Simulation summary

Co₈Fe [I4/mmm]; r²SCAN, with independent particles; film extinction coefficient at 193 nm 1.62; film n at 193 nm 1.21; film thickness required to reach an optical density of 3 at 193 nm 69 nm
Al2SbAs [I-42d]; Boltzmann equation in r²SCAN+rVV10; relative coherence contribution to the lattice thermal conductivity at 300 K (BTE, r2SCAN) 0.51 %; max-to-min anisotropy ratio of the phonon thermal conductivity at 300 K from r²SCAN BTE calculations 1.08; worst-direction phonon thermal conductivity k_ph at 300 K (Boltzmann transport, r2SCAN) 39.50 W m⁻¹ K⁻¹; average phonon linewidth-to-frequency ratio at 300 K from the Boltzmann transport equation with r2SCAN 0.24 %; r²SCAN+rVV10 κ_l,avg at T = 300 K 41.71 W m⁻¹ K⁻¹
Hg3In2Se6 [R3]; DFT-HSE06; calculated direct band gap 0.95 eV
(100) As₂S₂Se surface [P2₁/c]; r²SCAN+rVV10; surface energy per unit area 0.2 J/m²